Simulation summary

compound; space group; functional; DOS at EF [per eV per atom]
N6Sc2TaZr3; C2/m; r²SCAN; 0.26
AlPdRuZn; F-43m; r²SCAN; 0.32
Ba6BrI3Si2; C2/m; r2SCAN+rVV10; 0.15
AgAuSn2Te4; P2/m; r2SCAN+rVV10; 0.32
Ga3IrSc2; Fmmm; r²SCAN; 0.41
Co7Ga2Y3; R-3m; r²SCAN; 0.60
BaBrSb; P2_1/m; r2SCAN+rVV10; 0.005
Ca2MgPt2; Immm; r²SCAN; 0.41
Ni3PtSi4; P2_1/m; r²SCAN; 0.27
GaSi3W2; P4mm; r²SCAN; 0.30
YScPd2; P4/mmm; r²SCAN; 0.59
Sb2AsTe; R-3m; r2SCAN+rVV10; 0.63
Hf4CoRu3; Pmmm; r²SCAN; 0.36
Ag3Ca2Ga; Cm; r²SCAN; 0.55
AsZr2; I4/mmm; r²SCAN; 0.61
Ta3V; Cmcm; r²SCAN; 1.02
Se2SnY4; Cmcm; r2SCAN+rVV10; 0.63
C3In3Nb4Sc2; C2/c; r²SCAN; 0.45
AmS2 (americium disulfide); P2_1/c; r²SCAN; 0.89
CaSrZn2; P4/mmm; r²SCAN; 0.60
As4Ba3Ga2; C2/m; r2SCAN+rVV10; 0.046
InPdRu2Sc4; R-3m; r²SCAN; 0.36
Hf3Ga4; Cmcm; r²SCAN; 0.43
Ni2Ti4Zn5; P2/m; r²SCAN; 0.60
Cr4Te8Ti; P-3m1; r2SCAN+rVV10; 0.21
Bi2O8SbY; Cmmm; r²SCAN; 0.16
AuCu2; I4/mmm; r²SCAN; 0.28
BaPd2Se4Sn; I-42m; r2SCAN+rVV10; 0.19
YSc3As4; Cmmm; r²SCAN; 0.10
BRh6Zn5; Immm; r²SCAN; 0.43
B24Mo10U5; Pmmn; r²SCAN; 0.38
GdB6 (gadolinium hexaboride); Pm-3m; r²SCAN; 0.15